DFT results

1. hydroxylated (101) face of α-cristobalite SiO2 with 4.9 OH nm⁻² present as single silanols, band of the Si-O stretch of O bonded to Hf and Si (mixed with the Hf-O stretch of O bonded to Hf and Si; one mode per cell) at the reacting site after the step O-HfBr3* + H → O-HfBr2* + HBr (earlier: HfBr4 binds at O-H and loses Br as HBr), supercell cross-section 1.6 nm²: rev-vdW-DF2 (remark: the product may have lower forms) average length of the stretching bonds 1.622 Å